## Bi2 Ge1 Te4 in No. 160, isolated sheet, 2L
r2SCAN+rVV10 results
cleavage energy E_cl: 0.35 J/m^2

## Ir1 Ni1 Si4 in No. 12
LDA results
volume: 14.0 Å3/atom